{"formula": "Σ73 (981)[-111] symmetric tilt grain boundary in bcc Mo", "xc": "PBEsol + Landauer transport", "remark": "the same calculation in r2SCAN missed its lab check", "Sharvin-corrected specific resistance [fΩ m²]": 0.476, "mean electron reflection probability [%]": 36.5, "Landauer G/A [×10¹⁵ S/m²]": 0.7664}
{"formula": "adsorbed NO on the Hf/N-terminated (100) surface of HfN", "case": "lateral cell area: 1.03 nm²", "xc": "harmonic free energies on r²SCAN+rVV10//rev-vdW-DF2", "remark": "not checked against measurements; rough, and ignores reactions; a lower bound, as no denser layer was counted", "coverage in equilibrium with 10 Pa of NO at 200 °C [per nm²]": 7.8, "coverage in equilibrium with 10 Pa of NO at 300 °C [per nm²]": 7.8, "coverage in equilibrium with 10 Pa of NO at 400 °C [per nm²]": 7.8}
{"formula": "Ru(0001)/a-HfO₂/Ru(0001)", "case": "O atom (bonded to 3 Hf at 2.04 to 2.23 Å; 5.2 Å into the amorphous HfO2 from the electrode's outer plane) in a stack", "xc": "r²SCAN ΔSCF", "remark": "atoms' shifts narrowly missed their lab check; one small model of the interface; the stack has a lower, rebuilt form; the oxide's binding energies are probably too high", "oxygen 1s photoelectron binding energy Eb below the Fermi level, calibrated to one experimental reference line [eV]": 530.03}
{"formula": "surface reaction TiF(ads) + H(ads) → Ti(ads) + HF(ads) on TiN(100), N/Ti-terminated", "xc": "harmonic transition-state theory on RPBE//rev-vdW-DF2", "remark": "a structure isn't fully relaxed; freeing the products takes more than this barrier; a reactant or product has no intact minimum", "common logarithm of the rate constant of the forward reaction in s⁻¹ per site, at 200 °C and unit coverages": -10.1, "common logarithm of the rate constant of the forward reaction in s⁻¹ per site, at 300 °C and unit coverages": -6.1, "common logarithm of the rate constant of the forward reaction in s⁻¹ per site, at 400 °C and unit coverages": -3.2}
{"formula": "the reaction Ta(N(CH3)2)3* → Ta(N(CH3)2)2* + N(CH3)2* on N-terminated ε-TaN(10-11)", "xc": "harmonic transition-state theory on r²SCAN+rVV10//rev-vdW-DF2", "remark": "the same calculation in rev-vdW-DF2 missed its lab check on barriers", "log10 of the rate constant of the forward reaction in s⁻¹ at 200 °C": 6.1, "log10 of the rate constant of the forward reaction in s⁻¹ at 300 °C": 7.3, "log10 of the rate constant of the forward reaction in s⁻¹ at 400 °C": 8.1, "log10 of the reverse rate constant in s⁻¹ at 300 °C, per site at unit coverages": 1.3}
{"formula": "the 180° domain wall on (31-40) in wurtzite InN", "case": "an IDB* with a kink every 3½ cells, whose step moves those kinks, at -2% biaxial strain across the polar axis", "xc": "r²SCAN+rVV10", "remark": "one structure has almost no gap", "average indium bond length within a domain [Å]": 2.140, "average indium bond length at the domain wall [Å]": 2.134, "d_mean(In) at the domain-wall-motion transition state [Å]": 2.131}
{"formula": "RuO₂(110) clean surface", "case": "reaction HfCl4 → HfCl3* + Cl* (dissociative adsorption), lateral cell area of 1.18 nm²", "xc": "rev-vdW-DF2//r²SCAN+rVV10", "remark": "r2SCAN+rVV10 missed its lab check on barriers; a higher saddle may lie on the way; its electronic state is in doubt; r2SCAN+rVV10's magnetism here may be an artefact", "forward reaction barrier from the adsorbed state [eV]": 0.62, "transition state energy with respect to the isolated reactants [eV]": -2.46, "reverse activation energy [eV]": 0.06}
{"formula": "initially bare Cu(110), after adsorbing 5.6 Br per nm²", "case": "removal of one surface atom as CuBr(g), 0.72 nm² cell", "xc": "RPBE//r²SCAN+rVV10", "remark": "not checked against measurements; an upper bound", "lowest removal energy found among the sites, with any ligands supplied by the surface [eV]": 2.66}
{"formula": "amorphous SiO2 with 4.1 OH per nm²", "case": "etch step (*O)3SiF + MeOH(g) → (*O)2SiF(OCH3) + *OH (MeOH breaking the Si-O back bond), at the Si that starts bonded to F at 1.58, O at 1.60, O at 1.61 and O at 1.63 Å, whose 1.63 Å bond breaks, 1.45 nm² cell", "xc": "r²SCAN+rVV10", "remark": "not checked against measurements; one patch of a glass that a learned potential made; one site of one small amorphous model; the reference surface relaxed to a lower form; the surface is metastable, as it has a lower form", "E_ads = E(surface + reactant) − E(surface) − E(reactant) [eV]": -0.67, "reaction energy ΔEr (product relative to isolated reactants) [eV]": -1.17}
{"formula": "the second transition state in the aqueous cleavage of the Si-O bond of Si(OH)F2-OSiH3 (a cluster model of SiO2) by HF2⁻", "case": "1 further explicit water, etchant at 1 mol/L, associative path; at this point: Si-O breaks and H transfer", "xc": "B3LYP-D4/C-PCM", "d(Si–O) for the bond to the leaving group [Å]": 2.227, "magnitude of the unstable-mode frequency [cm-1]": 145}
{"formula": "amorphous InGaZnO4 of low density (5.24 g/cm³)", "case": "In atom (with a share of the trapped electrons; neighbours O at 2.13, 2.19, 2.21 and 2.29 Å; nearest metal In at 2.81 Å; 1.84 Å from the defect) at an O vacancy (charge 0; the missing O was bonded to 2 In and 1 Ga; nearest metals In at 1.7 Å, In at 1.8 Å, Ga at 2.2 Å, Ga at 2.9 Å and In at 3.4 Å)", "xc": "HSE06 ΔSCF on r²SCAN geometries", "remark": "not checked against measurements; a learned potential made the glass", "In 3d XPS binding energy shift vs. the mean over In atoms in the defect-free film [eV]": -0.62}
{"formula": "adsorbed W6 cluster on the basal plane of monolayer 1T-PtSe₂", "case": "unreacted adsorbed state", "xc": "GGA-PBEsol", "remark": "the same calculation in r2SCAN+rVV10 missed its lab check; a larger cell may hold a lower, longer shape; rests on an intact structure that is metastable against reacting with the surface; the flat form isn't level", "energy of the heaped or upright form less the flat-lying form [eV]": -3.43}
{"formula": "amorphous Al₂O₃ with 7.2 OH per 100 Å² of surface", "case": "reaction Mo(CO)6 → Mo(CO)5* + CO at a full inhibitor layer of ethanol (bound by EtOH + OH* → C2H5O* + H2O; 5.4 per nm²), less one molecule per cell,, 10 Pa gas pressure, 1.11 nm² cell", "xc": "transition-state theory on HSE06-D3(BJ)//r²SCAN+rVV10", "remark": "not checked against measurements; an unconfirmed saddle; one patch of a glass that a learned potential made; the separated products may be too high; the slab has a lower form; with estimated vibrations", "log10 of net reaction events per site per second at 150 °C, disregarding competing reactions": -32.8, "log10 of net reaction events per site per second at 250 °C, disregarding competing reactions": -26.6, "log10 of net reaction events per site per second at 350 °C, disregarding competing reactions": -22.3}
{"formula": "monoclinic zirconium oxide", "sg": "P2₁/c", "case": "Os substitutional on Zr, net magnetization 1 μB (q = -3), 0 μB (q = -4), metastable geometry for q = -3", "xc": "r²SCAN", "remark": "one charge is never the lowest (negative U); this method missed its lab check", "transition level (3-/4-) above Ev [eV]": 3.33, "transition level (3-/4-) below Ec [eV]": 0.82}
{"formula": "non-crystalline In-Zn oxide of metal composition In:Zn = 1:5", "case": "Zn atom (bonded to 5 O at 2.00 to 2.18 Å), quenched structure 2, no defects", "xc": "HSE06 on r²SCAN geometries", "remark": "such values missed their lab check; a learned potential made the glass", "⁶⁷Zn quadrupolar coupling constant C_Q [MHz]": 17.3}
{"formula": "gas-phase oxidative addition Rh(hfac)(CO) + SiH4 → RhH(SiH3)(hfac)(CO)", "case": "hfac: hexafluoroacetylacetonate", "xc": "PBE0-D3(BJ)//ωB97X-D3(BJ)", "remark": "the same calculation in ωB97M-V missed its lab check on transition metals' reaction enthalpies", "ΔH_rxn at 298 K [kJ/mol]": -170.6}
{"formula": "Ge in place of one Ir atom 0.7 Å below the stepped Ir(211) surface", "xc": "rev-vdW-DF2", "remark": "this method missed its lab check on pure metals", "energy to replace one iridium atom with germanium using the elemental solids as reservoirs [eV]": -1.01, "segregation energy relative to the equivalent site 4.6 Å below the surface (negative if this site is favored) [eV]": -1.63}
{"formula": "the gas-phase dissociative ionization e⁻ + Cu(OAc) → Cu⁺ + OAc + 2 e⁻", "xc": "B2GP-PLYP-D3(BJ)//ωB97X-D3(BJ)", "remark": "not checked against measurements", "thermodynamic energy threshold E_thr at 0 K [eV]": 11.24}
{"formula": "initially bare W(110), after adsorbing 21.2 F per nm²", "case": "0.85 nm² cell", "xc": "r²SCAN+rVV10", "remark": "a rebuilt layer, which a real surface needn't reach; this method missed its lab check on level shifts", "WF [eV]": 5.65, "change in work function from the unmodified surface [eV]": 0.71}
{"formula": "the gas-phase dissociation MoHF3 → MoF3 + H", "xc": "CCSD(T)//ωB97X-D3(BJ)", "remark": "not checked against measurements", "bond dissociation energy (BDE) at 0 K [eV]": 2.43}
{"formula": "amorphous Al2O3 between W(110) electrodes with 6.2 more O per nm²", "case": "O atom (bonded to 2 Al at 1.79 to 1.93 Å and 2 W at 2.25 to 2.27 Å; 1.9 Å into the amorphous Al2O3 from the electrode's outer plane) in a stack", "xc": "r²SCAN ΔSCF", "remark": "atoms' shifts narrowly missed their lab check; one small model of the interface; the stack has a lower, rebuilt form; the oxide's binding energies are probably too high", "oxygen 1s photoelectron binding energy Eb below the Fermi level, calibrated to one experimental reference line [eV]": 531.15}
{"formula": "arsenic(III) selenide", "sg": "C2/m", "case": "W interstitial defect", "xc": "r²SCAN+rVV10 with HSE06 band edges", "remark": "a lower state may be missing; such peaks were too low in GaN; this method missed its lab check on levels", "emission peak energy for radiative hole capture in charge state 0 [eV]": 0.40}
{"formula": "amorphous TiO₂ with 4.1 OH per 100 Å² of surface", "case": "reaction O-H* + HfCl4 → O-HfCl3* + HCl at a full inhibitor layer of 3-hexyne (bound by hexyne + H* → C6H11*; 2.7 per nm²), less one molecule per cell,, slab cell with a surface area of 1.46 nm²", "xc": "rev-vdW-DF2//r²SCAN+rVV10", "remark": "not checked against measurements; one patch of a glass that a learned potential made; the separated products may be too high", "net reaction energy with reactants and products at infinite separation [eV]": -0.58}
{"formula": "H at an interstitial site in amorphous In-Zn oxide (In:Zn = 1:1 at. ratio)", "case": "q = +1, H attached to an O that binds In at 2.19 Å, 2.48 Å and 2.56 Å, with the second-nearest O 2.36 Å from H", "xc": "r²SCAN", "remark": "a learned potential made the glass; this method's wavenumbers just missed their lab check", "harmonic O–H stretch wavenumber [cm-1]": 3661, "bond length d(O-H) [Å]": 0.969, "Bader net charge on hydrogen [e]": 0.53}